compound & space group & case & theory & density of states N(E) averaged over approximately E$_F$ ± 0.2 eV [states/eV per atom] \\
\hline
In$_2$AuCu$_5$ & #139 & lattice parameters set to Pd$_5$AuIn$_2$ values & r2SCAN+SOC & 0.305 \\